First-principles data

Ir interstitial in hydrogenated amorphous silicon carbonitride (a-SiCN:H, 39 at.% H) (q = +3, E_F = E_g/2 above the VBM, average of the lowest-energy sites of all cells) was studied in r2SCAN (remark: not checked against measurements; the glass is a bond-switching model; the glass settled further in some cells), where its solution energy with bulk iridium as the reference state equals 7.24 eV and its solution energy relative to a free Ir atom equals 0.13 eV. Vacancies created by randomly removing Al atoms in TiAl (titanium monoaluminide) (space group P4/mmm) (c = 5.9/100 per lattice site, or 12% relative to Al sites only) was studied in LDA on PBEsol geometries, where its N(E_F) equals 0.99 states/(eV atom). Within HSE06, an O atom (bonded to 2 Si at 1.59 to 1.61 Å with an angle of 148°; 1.6 Å into the amorphous SiO2 from the Si/SiO2 interface at the channel's lower face) in a stack of Al₂O₃ on SiO₂/Si(001) (remark: one small model of the interface) is found to have an IAO partial charge on O in the ground state of -0.94 e. Within optB88-vdW//rev-vdW-DF2, the reaction H2* → 2 H* on Mo(110) precovered with 8.0 H per nm² (1.12 nm² cell) (remark: not checked against measurements; it may split as it lands) is found to have a reaction energy with each species adsorbed separately of -0.96 eV. Within ωB97M-V//ωB97X-D3(BJ), the gas-phase dissociation Ta(NMe2)2 → Ta(NMe2) + NMe2 (remark: not checked against measurements) is found to have a BDE at 0 K of 3.87 eV. Si-for-Ni substitution at the Σ5 (310)[001] STGB of fluorite NiSi₂ (0.92 nm² per antisite atom) was studied in PBEsol (remark: not checked against measurements), where its segregation energy at the most stable site, relative to a substitutional site in bulk NiSi₂ (negative = favorable segregation) equals -1.53 eV. The reaction C5H13O3Si* + H2 → C5H14O3Si + H* at a full inhibitor layer of trimethoxy(propyl)silane (bound by Si(nPr)(OMe)3 + H* → SiC5H13O2* + CH4O; 2.5 per nm²) on OH-terminated amorphous HfO₂ (6.7 OH nm⁻²) (supercell area 1.19 nm², p_gas = 10 Pa) was studied in transition-state theory on ωB97M-V//r2SCAN+rVV10 (remark: r2SCAN+rVV10 missed its lab check on layers' densities and losses; a higher saddle may lie on the way; an approximate top, which may be no true saddle; an unconfirmed saddle; one patch of a glass that a learned potential made; the reference surface relaxed to a lower form; the saddle may be that of another motion; with estimated vibrations), where its Arrhenius activation energy for reaction from the adsorbed state (250 °C) equals 1.78 eV, its log k (base 10, k in s⁻¹) for the surface reaction from the adsorbed state at 250 °C equals -7.5, its log10 k_r (reverse reaction, k_r in s⁻¹) at 250 °C equals 12.6 and its decadic logarithm of the reaction probability per incident molecule at 250 °C equals -20.7. Within LDA, the WSSe/MoSe₂ heterobilayer with AbA CbC stacking (top layer S-W-Se from the bottom up) (stacking sequence read from the bottom up, capital letters denote anions, lattice-matched by strain) (remark: not checked against measurements) is found to have a total energy relative to the AbA BaB configuration of 27.21 meV per unit cell, a vertical separation between the closest atomic planes of neighboring layers of 3.077 Å, an electrostatic potential of the top vacuum region relative to the bottom one of 613.6 mV, an interlayer shear mode of rigid layers of 13.0 cm⁻¹ and an interlayer breathing mode of rigid layers of 24.6 cm⁻¹. MeCHO adsorbed on β-Si3N4(0001) with 6.0 NH2 and 6.0 NH per nm² (coverage 0.67 per nm², intact) was studied in HSE06-D3//r2SCAN+rVV10 (remark: not checked against measurements; at best metastable, as a reacted form is lower in r2SCAN+rVV10), where its E_slab+ads − E_slab − E_ads,free equals -0.42 eV. An O atom (neighbours Zn at 1.91 Å (which has 4 O), Zn at 1.94 Å (4 O), In at 2.01 Å (5 O); 3.25 Å from the defect) at an O vacancy (charge +2; the missing O was bonded to 1 In, 1 Ga and 1 Zn; nearest metals Zn at 2.2 Å, In at 2.2 Å, Ga at 2.3 Å, Zn at 3.3 Å and In at 3.4 Å) in amorphous multicomponent oxide with In, Ga and Zn cations in a mole ratio of 4:2:3 was studied in r2SCAN ΔSCF (remark: not checked against measurements; a learned potential made the glass; without the cell's charged background, about 0.2 eV higher per unit of positive charge), where its O 1s core-level shift (CLS) from the mean O binding energy in the pristine film equals -0.97 eV. Within ωB97X-D3(BJ), the protonolysis reaction TiCl₄ + (CH₃)₃CNH₂ → Ti((CH₃)₃CNH)Cl₃ + HCl in the gas phase is found to have a bond length r(Ti–Cl) (reactant 1, reacting bond) of 2.16 Å, a Mayer bond order of the reacting Ti-Cl bond in the first reactant of 1.20, a Hirshfeld stockholder charge of the first reactant's titanium atom of 0.42 e, a second reactant's reacting H–N bond length of 1.02 Å and a Mayer bond order of the reacting H-N bond in the second reactant of 0.99. Within rev-vdW-DF2, the reaction Ni(EtCp)2* + H* → Ni(EtCp)* + EtCpH* on Ni-terminated δ-Ni2Si(100) (axes b < a < c) (EtCpH: 1-ethylcyclopentadiene) (remark: this method missed its lab check; the path may rise further; only an estimate, as no saddle converged) is found to have an E_act vs. separately adsorbed reactants of 0.97 eV.